| Compound | Space group | Functional | Result |
|---|---|---|---|
| trigonal MgAgLuCl6 | No. 149 | r2SCAN+rVV10, averaged at 300 K | avg. m_h* 2.70 m₀ |
| LuTeCl | Pmmn | r²SCAN | electron density-of-states effective mass 1.64 m₀; effective electron mass m_n* in the direction of lowest mass 0.68 m₀; effective electron mass m_n* in the direction of largest mass 1.61 m₀; energy of the next band above the CBM at the same k-point, relative to the CBM 0.00 eV; hole density-of-states effective mass 0.87 m₀; effective hole mass m_h* along the direction of smallest mass 0.20 m₀ |